Computed values

| formula | theory | remark | result |
|---|---|---|---|
| SrNb₄O₆ (001) [P4/mmm]/HfO₂ (111) [Fm3̄m] | r2SCAN+rVV10 | - | minimum distance across the interface d_min 2.07 angstrom; interface dipole -2.84 eV |
| Ge₀.₅₃₁₂₅Si₀.₄₆₈₇₅/Ge₀.₀₃₁₂₅Si₀.₉₆₈₇₅ on Si(001) | HSE06+SOC | - | conduction band offset of Ge0.03125Si0.96875 with respect to Ge0.53125Si0.46875 -0.179 eV; valence band offset of Ge0.53125Si0.46875 with respect to Ge0.03125Si0.96875 0.518 eV; calculated band gap Eg of Ge0.53125Si0.46875 0.758 eV; calculated band gap Eg of Ge0.03125Si0.96875 1.097 eV |
| BaSnO₃/BaTi₀.₂₅Sn₀.₇₅O₃ on BaSnO₃(001) | a dielectric-dependent hybrid+SOC | this method failed a lab check: barrier for electrons | conduction band offset of BaTi0.25Sn0.75O3 with respect to BaSnO3 1.322 eV |
| AlP₀.₂₅As₀.₇₅/Ga₀.₆₈₇₅In₀.₃₁₂₅P on GaAs(001) | HSE06+SOC | - | conduction band offset of Ga0.6875In0.3125P with respect to AlP0.25As0.75 0.247 eV; valence band offset of AlP0.25As0.75 with respect to Ga0.6875In0.3125P -0.227 eV; calculated band gap Eg of AlP0.25As0.75 1.941 eV; calculated band gap Eg of Ga0.6875In0.3125P 1.960 eV |